Computed values

- Hf₂Br₅Cl [Amm2]: HISS computed lowest direct bandgap 1.137 eV
- Rb2ZnF2I2 [I4/mmm]: DFT (PBEsol) ρ_calc 4.774 g/cm³, mean nearest-neighbour distance 2.592 angstrom, length of lattice vector a 4.712 angstrom, c lattice constant 16.55 angstrom, mean distance between the zinc site and the 4 closest atoms 2.356 angstrom
- Sn₃Si₂C₃ [Fmm2]: DFT (PBEsol) average volume per atom 16.8 Å3/atom
- Hf4ZrS9Te [P3m1], +0.5% biaxial strain in the (0001) plane: r2SCAN+D3(BJ) D(E) averaged from about 0.4 eV below to about 0.4 eV above E_F 0.180 states/eV per atom, elastic strain energy 0.440 meV atom⁻¹, mean in-plane normal stress in the tension-positive convention 0.769 GPa
- Pd3Te8 [R-3], at 2 GPa: MACE-MPA-0 (machine-learned potential) average volume per atom 25.3 Å3/atom
- Sn₅C₃Ge₂ [P3m1]: SCAN (remark: doubtful: it includes the strain energy of another functional's geometry) formation energy from the elements 0.76 eV atom⁻¹
- HgCoC4N4Se4 [I-4], +0.8% biaxial strain in the (001) plane: DFT (PBEsol) (remark: doubtful: it relaxed to a cell whose proportions differ from the given one's by over 8%) net magnetization 0.21 μ_B/atom
- Bi₄Sc₅S [I4/mmm]: PET-OMat-S (machine-learned potential) (remark: without LO-TO splitting) highest-frequency Γ mode without LO–TO splitting 324 cm⁻¹
- YAu4Cu2 [I4/mmm]: PET-OMAD-S (machine-learned potential) average volume per atom 17.1 Å3/atom
- Mn₂BaF₆ [P3̄1m]: DFT (PBEsol) bulk elastic modulus 60 GPa
- W₂NbS₆ [Cm], at the lattice parameters of NbW₂Se₆: hybrid DFT (HSE06) D(E) averaged from about 0.2 eV below to about 0.2 eV above E_F 0.190 states/eV per atom
- CdCa₂SeO₆ [Fm3̄m]: hybrid DFT (HSE06) ρ_calc 4.989 g/cm³, mean nearest-neighbour distance 2.015 angstrom, length of lattice vector a 7.880 angstrom, mean distance between the calcium site and the 12 closest atoms 2.793 angstrom
- La2CoIr3B4C2 [P42/nnm]: BEEF-vdW (remark: doubtful: it includes the strain energy of another functional's geometry) formation energy from the elements -0.53 eV atom⁻¹
- MgIrSn2 [Cmcm]: hybrid DFT (HSE06) (remark: doubtful: it includes the strain energy of another functional's geometry) formation energy from the elements -0.43 eV atom⁻¹
- VHfBaSrO₆ [F4̄3m], FM ordering: DFT (r2SCAN) D(E) averaged from about 0.4 eV below to about 0.4 eV above E_F 0.289 states/eV per atom, spin polarization near E_F 99.97 %, largest on-site spin moment 0.832 Bohr magnetons
- Pt₈Co₂Mn [C2/m], -2% (100) biaxial strain: PET-OMat-S (machine-learned potential) elastic strain energy 9.518 meV atom⁻¹, mean in-plane normal stress in the tension-positive convention -5.391 GPa